Simulation summary

gas-phase ion-pair formation e⁻ + Co(CO)(NO)(NCMe) → Co(CO)(NCMe)⁺ + NO⁻ + e⁻, NCMe: acetonitrile; r2SCAN-D4//ωB97X-D3(BJ) (remark: not checked against measurements); 0 K thermochemical threshold energy: 7.95 eV